We ran DFT-PBEsol on randomly placed Al atoms on Ta sites in Ta (Im-3m) (3.0 per 100 lattice sites) and found that its ρ_calc is 16.8 g/cm3 and its ΔV/V0 vs. the defect-free crystal with equal site count (uncertainty ≥ 0.5 percentage points) is -0.3 %. We ran PBEsol on r2SCAN+rVV10 geometries on anatase-type TiO2 with Hf occupying 1 of the Ti sites in 8 formula units (pseudomorphic (001) layer, biaxial strain ε∥ = 0%, P-42m, indexed on the ideal anatase cell with b ≥ a) (remark: not checked against measurements) and found that its mean Born dynamical charge of oxygen in the a direction is -3.19 e, its average Born effective charge of O along the b axis is -3.19 e and its mean oxygen Born dynamical charge along c is -2.79 e. When an O atom (in C3H6O; bonded to C, and to Si of the surface) of reacted acetone (turned into C4H9O (with CH3 from the slab, on Si)) on silylated SiO2 (α-cristobalite, (101) face) with 2.4 –OSi(CH₃)₃ and 2.4 residual OH per nm² (surface coverage 0.61 nm⁻²) is calculated with r2SCAN+rVV10 (remark: one of several forms of this termination; other products may be lower), the O–C bond length is 1.44 Å, the bond length between adsorbate O and surface Si is 1.63 Å and the z coordinate relative to the highest non-hydrogen atom of the slab without adsorbate is -0.6 Å. We ran LAK on r2SCAN geometries on a Ga atom (bonded to 5 O; 3.82 Å from the defect) at interstitial H (charge -1; as H on metal; nearest metals Ga at 1.6 Å, Ga at 2.6 Å, Ga at 3.1 Å, Ga at 3.2 Å and Ga at 3.3 Å) in amorphous indium gallium oxide with an atomic In:Ga ratio of 1:5 (remark: such values missed their lab check; a learned potential made the glass; usually not the lowest form at this charge) and found that its ⁷¹Ga C_Q is 11.8 MHz.